First-principles data

crystal	symmetry	functional	remark	highest optical phonon frequency at Γ [cm-1]
Ru₄SbSc₃	R-3m, #166	SevenNet-0 (machine-learned potential)	without LO-TO splitting	219
TiRuRhB	F-43m	DFT-PBEsol	without LO-TO splitting	287